Within DFT-r2SCAN, the Sr-Ir-Zn-Ga compound SrIrZnGa (space group R3m) is found to have a ΔE_f of -0.48 eV atom⁻¹.
the Sr-Zr-Rh compound SrZrRh2 (space group P4/mmm) was studied in DFT-r2SCAN, where its average QTAIM atomic volume of Sr equals 18.0 Å³, its average QTAIM atomic volume of Zr equals 13.2 Å³ and its average QTAIM atomic volume of Rh equals 25.0 Å³.
the Y-Fe-Ga compound Y4FeGa12 (space group Im-3m) was studied in DFT-r2SCAN, where its shear modulus equals 54.2 GPa, its Young's modulus E equals 133 GPa, its Poisson ratio (ν) equals 0.23, its density ρ equals 6.62 g/cm^3, its K equals 82.4 GPa and its universal elastic anisotropy (A_U) equals 0.01.
EuPdSi3 (space group I4mm) was studied in DFT-r2SCAN, where its V/N equals 17.9 Å3/atom.